With PBEsol, we obtain for NaTaO3 in R3c, No. 161 a largest longitudinal piezoelectric stress coefficient of 5.45 C/m², a largest longitudinal piezoelectric strain coefficient of 27.8 pC/N, a largest longitudinal piezoelectric voltage coefficient of 17.8 mV m/N, a largest piezoelectric shear coefficient of 37.0 pC/N, a hydrostatic piezoelectric coefficient of 14.5 pC/N and a largest coupling of a longitudinal thickness vibration of 8.2 %. With PBEsol, we obtain for PbF2 in P63mc, No. 186 a largest longitudinal piezoelectric stress coefficient of 1.85 C/m², a largest longitudinal piezoelectric strain coefficient of 50.3 pC/N, a largest longitudinal piezoelectric voltage coefficient of 175.7 mV m/N, a largest piezoelectric shear coefficient of 114.1 pC/N, a hydrostatic piezoelectric coefficient of 30.6 pC/N and a largest coupling of a longitudinal thickness vibration of 26.7 %.